formula & case & functional & remark & effective correlation energy U [eV] \\
\hline
molecular O$_{2}$ at an interstitial site in a-InGaZnO$_{4}$ with a reduced density of 5.53 g/cm³ & at a site beside a void where it rests at charge 0 as a triplet O2 molecule, with O bonded to no metal, and O bonded to Zn at 2.28 Å & r2SCAN & a learned potential made the glass; not checked against measurements, and a related check on crystals missed; one site in one model & 0.39 \\